DFT results

Task: estimate the DFT (LDA) result for the (10-10) surface of hcp Ba (P63/mmc) (7.5 Å film).
Answer: surface energy 0.44 J/m2

Q: What does DFT-r2SCAN give for Cd substituting for Pd in PtPd6Ag (Fm-3m) (1 in 24)?
A: The density of states within about 0.4 eV of the Fermi level is 1.189 states/eV per atom.

Task: estimate the DFT-PBEsol result for SnGe11 (C222).
Answer: density of states within about 0.4 eV of the Fermi level 0.058 states/eV per atom

Q: What does MACE-MPA-0 (machine-learned potential) give for WRu4Al3 (I4/mmm)?
A: The elastic constant C44 is 125.9 GPa, the Poisson's ratio (Hill average) is 0.282, the longitudinal speed of sound in a polycrystal is 6.713 km/s, the transverse speed of sound in a polycrystal is 3.700 km/s and the elastic Debye temperature is 509.4 K.